Simulation summary

Within r2SCAN meta-GGA, Y3ScO6(10-11) in R-3 (outermost layer a half-occupied layer of Y, subsurface O, from the bulk band edges) is found to have an ionization energy of 5.58 eV.
BaSrZn2O2Se2(10-10) in P3m1 (outermost layer a half-occupied layer of Zn2O2, subsurface SrSe, from the bulk band edges) was studied in r2SCAN meta-GGA, where its ionization energy equals 4.97 eV.
Within r2SCAN meta-GGA, Ca2Bi2O5(100) in P-1 (outermost layer Bi, subsurface O, from the bulk band edges) is found to have an ionization energy of 4.56 eV.
Within HSE06 hybrid DFT, MgVO3(010) in Cmcm (outermost layer O, subsurface MgV, from the bulk band edges) is found to have an ionization energy of 7.38 eV.
Within r2SCAN+rVV10, the (011) surface of Ca(H2SO4)2(HSO4)2 in P-1 (ending in O (out of SO3) over H, SO2 (out of SO3) and O, from the bulk band edges) is found to have an ionization energy of 9.17 eV.
ordered Zr0.75Ti0.25O2(001) in I-42m (outermost layer 2 O, subsurface 2 Zr, from the bulk band edges) was studied in r2SCAN meta-GGA, where its ionization energy equals 7.96 eV.
Within r2SCAN meta-GGA, BaLa2ZnO5(112) in I4/mcm (outermost layer a half-occupied layer of Zn2O2, subsurface O, from the bulk band edges) is found to have an ionization energy of 4.85 eV.
Mg6HfS8(210) in Fm-3m (outermost layer Mg2S2 (out of Mg2HfS4), subsurface Mg4S4, from the bulk band edges) was studied in HSE06 hybrid DFT, where its ionization energy equals 6.34 eV.
SbSe2(31-2) in C2/m (outermost layer Se, subsurface Se, Se and SbSe, from the bulk band edges) was studied in HSE06 hybrid DFT, where its ionization energy equals 5.19 eV.
Within r2SCAN+rVV10, CsCl-type cesium iodide(211) (outermost layer CsI, subsurface CsI, from the bulk band edges) is found to have an ionization energy of 5.45 eV. In the lab, CsI (Pm-3m) shows an ionisation energy of 6.45 eV (photoelectric threshold).
The (001) surface of AgCuCdSiS4 in I-4 (ending in Cu (out of AgCu) over 2 S, from the bulk band edges) was studied in HSE06 hybrid DFT, where its ionization energy equals 5.82 eV.
The (010) surface of Ca2CrSbO6 in P21/c (ending in 2 O over Ca, from the bulk band edges) was studied in r2SCAN+U, where its ionization energy equals 5.95 eV.
Within r2SCAN+rVV10, Ba3Al2As4(001) in Pnma (outermost layer As, subsurface 2 Al, from the bulk band edges) is found to have an ionization energy of 4.90 eV.
Within r2SCAN+rVV10, beta-lead(II) oxide(201) (outermost layer Pb, subsurface a half-occupied layer of O and Pb, from the bulk band edges) is found to have an ionization energy of 5.20 eV.
CaCu2F9(01-11) in P321 (outermost layer a half-occupied layer of F, subsurface F and 3 F, from the bulk band edges) was studied in r2SCAN meta-GGA (remark: The work function lies outside the usual range, so it may be wrong; The electron affinity lies outside the usual range, so it may be wrong), where its ionization energy equals 9.33 eV.
PSe(100) in P21/c (outermost layer Se, subsurface PSe, from the bulk band edges) was studied in HSE06 hybrid DFT, where its ionization energy equals 5.96 eV.
Sr2RhF8(20-1) in C2/m (outermost layer F, subsurface F and Sr, from the bulk band edges) was studied in r2SCAN meta-GGA, where its ionization energy equals 8.15 eV.
Within HSE06 hybrid DFT, Sr3Cr2MoO9(10-10) in P-3m1 (outermost layer a half-occupied layer of O, subsurface SrCrO, 2 O and SrMoO, from the bulk band edges) is found to have an ionization energy of 6.28 eV.
Within r2SCAN+U, A-site-ordered perovskite YMn3Al4O12(211) (outermost layer O, subsurface MnAl (out of YMnAl2) and O, from the bulk band edges) is found to have an ionization energy of 7.29 eV.
Li2Ag4P6O18·2H2O(100) in P-1 (outermost layer AgO2, subsurface H, from the bulk band edges) was studied in HSE06 hybrid DFT, where its ionization energy equals 6.97 eV.
Within HSE06 hybrid DFT, Cu2ZnGeTeS3(010) in Cm (outermost layer Cu, subsurface S, from the bulk band edges) is found to have an ionization energy of 5.95 eV.
Within HSE06 hybrid DFT, the (001) surface of Sr5W3O14 in Cc (ending in Sr over Sr and O, from the bulk band edges) is found to have an ionization energy of 4.60 eV.
RhSbP(010) in P21/c (outermost layer SbP, subsurface Rh, from the bulk band edges) was studied in HSE06 hybrid DFT, where its ionization energy equals 5.40 eV.
Cu2CdSnTe3Se(001) in Cm (outermost layer a half-occupied layer of Cu, subsurface 2 Te, from the bulk band edges) was studied in HSE06 hybrid DFT, where its ionization energy equals 4.86 eV.
Within r2SCAN meta-GGA, RbBa2(N3)5(10-2) in P2/c (outermost layer N, subsurface RbN, from the bulk band edges) is found to have an ionization energy of 5.81 eV.
Within HSE06 hybrid DFT, CdZnGe2As4(110) in I-4 (outermost layer As, subsurface ZnGe, from the bulk band edges) is found to have an ionization energy of 5.27 eV.
C3H4KN3OS3(011) in P-1 (outermost layer H (out of HN), subsurface S (out of HS), H (out of HS), N (out of HN) and C, from the bulk band edges) was studied in r2SCAN+rVV10, where its ionization energy equals 5.86 eV.
wurtzite magnesium telluride(21-30) (outermost layer MgTe, subsurface MgTe, from the bulk band edges) was studied in r2SCAN+rVV10, where its ionization energy equals 6.15 eV.
Within r2SCAN meta-GGA, the (101) surface of Cu2CoSiS4 in I-42m (ending in half a plane of Co over S, from the bulk band edges) is found to have an ionization energy of 5.71 eV.
C6H8Ag2N4O6S(100) in P-1 (outermost layer H, subsurface O (out of HO), H (out of HO) and O, from the bulk band edges) was studied in HSE06 hybrid DFT, where its ionization energy equals 6.43 eV.
CaMgB14(011) in Imma (outermost layer CaB2, subsurface 2 B, from the bulk band edges) was studied in HSE06 hybrid DFT, where its ionization energy equals 5.19 eV.
Within HSE06 hybrid DFT, the (110) surface of GdAlO3 in Imma (ending in half a plane of GdO over O, from the bulk band edges) is found to have an ionization energy of 7.25 eV.